crystal  symmetry  theory  remark  mean carrier speed at the Fermi energy [10⁵ m/s]
ZrAgGa2  #123  DFT (PBEsol)  doubtful  6.311